First-principles data

N12 predicts that Ba2 Cu1 Li1 O4 (space group P4/mmm, tetragonal) (in the unit cell of LiSr$_2$CuO$_4$) has an arithmetic mean of the Voigt and Reuss shear moduli of 68.49 GPa, a modulus of elasticity (Hill average) of 180.3 GPa, an elastic tensor component C$_{11}$ of 266.4 GPa, an elastic tensor component C$_{12}$ of 94.04 GPa, an elastic tensor component C$_{13}$ of 125.5 GPa and an elastic tensor component C$_{33}$ of 247.2 GPa.